DFT results

Crystal	Space group	Method	Result
C20H17NO	P-1	r²SCAN+rVV10	electrons per atom (filled shells, C 2p) 2.8; band centre from the valence band top (filled shells, C 2p) -4.42 eV; electrons per atom (filled shells, H 1s) 0.7; band centre from the valence band top (filled shells, H 1s) -5.13 eV; electrons per atom (filled shells, O 2p) 4.6; band centre from the valence band top (filled shells, O 2p) -2.96 eV
La8Mg2In	No. 12	r2SCAN meta-GGA	electrons per atom (filled shells, La 5d) 2.4; band centre from the Fermi level (filled shells, La 5d) -0.96 eV; electrons per atom (filled shells, La 4f) 0.1; band centre from the Fermi level (filled shells, La 4f) -0.62 eV; electrons per atom (filled shells, In 5s) 1.3; band centre from the Fermi level (filled shells, In 5s) -5.31 eV